{"formula": "BaRhIrB2", "sg": "No. 119", "case": "recoil-free γ-ray resonance absorption by iridium-193", "xc": "r2SCAN", "isomer shift against Ir metal (Ir) [mm/s]": 0.49}
{"formula": "MnRhIrO6", "sg": "No. 163", "case": "recoil-free γ-ray resonance absorption by iridium-193", "xc": "r2SCAN", "isomer shift against Ir metal (Ir) [mm/s]": -0.03}
{"formula": "Cs2Ac2IrO7", "sg": "R-3c", "case": "193Ir Mössbauer spectrum", "xc": "r2SCAN", "isomer shift against Ir metal (Ir) [mm/s]": 0.96}
{"formula": "Y2CoIrSi4", "sg": "No. 38", "case": "recoil-free γ-ray resonance absorption by iridium-193", "xc": "r2SCAN", "isomer shift against Ir metal (Ir) [mm/s]": 1.06}